Calculated properties

A S substitutional on O ($\mathrm{S_{O}}$) (next to 2 Sc, 1 V and 1 Zn) in orthorhombic VZnScO$_4$ (#74) (1 out of 16) was studied in HSEsol, where its total magnetic moment per cell equals 8 μB and its highest spin magnetic moment among all atomic sites equals 1.653 μB.
Within HSE06 hybrid DFT, a neutral As monovacancy ($\mathrm{V_{As}}$) (next to 3 Cu) in hexagonal CuAgSr$_2$As$_2$ (#187) (calculated in a cell of 24 atoms) (remark: doubtful) is found to have a total magnetic moment per cell of 0.500 μB and a highest spin magnetic moment among all atomic sites of 0.025 μB.
A H substitutional on O ($\mathrm{H_{O}}$) (site 2 of 3) in monoclinic strontium stannate (SrSnO$_3$) (#11) (1 out of 18) was studied in r2SCAN+D3(BJ)-ATM, where its total magnetic moment per cell equals 1 μB and its highest spin magnetic moment among all atomic sites equals 0.203 μB.
A Pb substitutional on Cu ($\mathrm{Pb_{Cu}}$) (site 2 of 2) in rhombohedral SnCu$_2$Cl$_6$ (#146) (1 out of 8) was studied in r2SCAN+D3(BJ), where its total magnetic moment per cell equals 1 μB and its highest spin magnetic moment among all atomic sites equals 0.208 μB.
A neutral N monovacancy ($\mathrm{V_{N}}$) (site 1 of 6) in monoclinic Y$_2$Mg$_3$Si$_3$N$_8$ (#6) (calculated in a cell of 32 atoms) was studied in DFT (PBEsol), where its total magnetic moment per cell equals 0.970 μB and its highest spin magnetic moment among all atomic sites equals 0.047 μB.
Within PBEsol+U, a neutral O monovacancy ($\mathrm{V_{O}}$) (10-fold site) in rhombohedral PuCaO$_4$ (#166) (calculated in a cell of 24 atoms) is found to have a total magnetic moment per cell of 10 μB and a highest spin magnetic moment among all atomic sites of 3.391 μB.
Within mBEEF, an In substitutional on Se ($\mathrm{In_{Se}}$) (site 1 of 2) in triclinic selenium disulfide (SeS$_2$) (#1) (1 out of 12) (remark: doubtful) is found to have a total magnetic moment per cell of 0.998 μB.
A neutral Hf monovacancy ($\mathrm{V_{Hf}}$) in monoclinic HfBa$_2$Te$_4$ (#11) (calculated in a cell of 28 atoms) was studied in r2SCAN meta-GGA, where its total magnetic moment per cell equals 2 μB.